Calculated properties

[r2SCANh] Ca8PtGe15O40 (Cm): formation energy = -2.21 eV per atom
[r2SCAN meta-GGA] ZnAl12 (P6_3/m): volume = 15.9 Å³ per atom
[r2SCAN meta-GGA] MgCo4Si2 (P42/mnm): largest atomic moment = 1.51 μB, magnetisation = 0.74 T, size of the spin polarisation at Fermi level = 49 %, lead of parallel spins over the best other order = 44 meV per magnetic atom
[r2SCAN meta-GGA] ZnAl2P2S (Pca2_1): volume = 20.2 Å³ per atom
[r2SCAN meta-GGA] CoNi2OsRh2IrPt3 (P4mm): bulk modulus = 264 GPa
[r2SCAN meta-GGA] Zr4O11H6 (C2): volume = 9.9 Å³ per atom
[HSE06 hybrid DFT] Cu2SiO3 (P2_12_12_1): net magnetic moment = 0.00 μB per atom
[r2SCAN+rVV10] Bi2MgS4 (Fd-3m): net magnetic moment = 0.00 μB per atom